{"compound": "W2Se3S", "space_group": "Cm", "system": "two-dimensional crystal, 2 ML", "method": "rev-vdW-DF2", "remark": "doubtful", "ionization potential (IP) [eV]": 5.30}
{"compound": "wurtzite gallium(III) nitride", "space_group": "P63mc", "system": "(10-10) slab, slab thickness = 5.5 Å", "measured": "GaN (P63mc): ionisation energy = 7.5 eV (p-type; sum of electron affinity and band gap)", "method": "PBE0@PBE", "ionization potential (IP) [eV]": 6.98}
{"compound": "LaI3", "space_group": "R-3", "system": "sheet, 1 layer", "method": "HSE06@PBE", "ionization potential (IP) [eV]": 7.40}
{"compound": "cadmium(II) chloride", "space_group": "P-4m2", "system": "two-dimensional crystal, 2 ML", "method": "DFT-LDA", "ionization potential (IP) [eV]": 8.02}